Simulation summary

Compound; Symmetry; Case; Theory; Remark; Result
Pb2TiSnO6; P4/mmm; at 9 GPa; mBJ; doubtful; electron effective mass m* 0.92 m₀
SnO2; C2; +2% biaxial strain in the (001) plane, other dimensions held; PET-OMAD-S (machine-learned potential); -; "energy difference ΔE with respect to the unstrained lattice 2.883 meV per atom; mean biaxial stress (tension positive) 0.867 GPa"